GFN1-xTB (tight binding) predicts that Ti4SiC5 (R3m) (remark: doubtful: it relaxed to a cell whose proportions differ from the given one's by over 8%) has a C11 of 249.9 GPa, a C12 of 165.5 GPa, a C13 of 107.6 GPa, a C33 of 275.7 GPa and a C44 of -100.2 GPa.
PBEsol predicts that tetragonal InNi$_2$Sn$_3$ (P4$_2$/mcm, no. 132) has an atomic volume of 19.5 A^3/atom.
optB88-vdW gives Ba6Zn2AgIn3 (Immm) (remark: doubtful: it includes the strain energy of another functional's geometry) a formation energy from the elements of -0.40 eV/atom.
SCAN predicts that monoclinic K$_4$NiPdS$_4$ (C2/m, no. 12) (biaxial ε$_∥$ = -3.6%, (001) plane) has a computed bandgap energy of 1.19 eV.
r2SCAN predicts that MgZn4SSe4 (R3m) (+1.5% biaxial strain in the (10-10) plane, other dimensions held) has an average electron effective mass of 0.15 m0.
PET-OMAD-S (machine-learned potential) gives WTa2Si2C5 (R3m) (remark: without LO-TO splitting) an ω$_{max}$(Γ) of 756 cm-1.
PET-OMAD-S (machine-learned potential) gives Cu2HfP2 (P-3m1) (remark: without LO-TO splitting) an ω$_{max}$(Γ) of 369 cm-1.
HSE06 gives orthorhombic Al$_3$Ni$_3$Ru$_2$Si$_2$ (Amm2, no. 38) ((001) in-plane biaxial strain of +3%, no out-of-plane cell relaxation) an average DOS within approximately ±0.2 eV of the Fermi level of 0.193 states/eV per atom, an elastic strain energy of 31.23 meV atom⁻¹ and an average in-plane stress (tensile positive) of 12.92 GPa.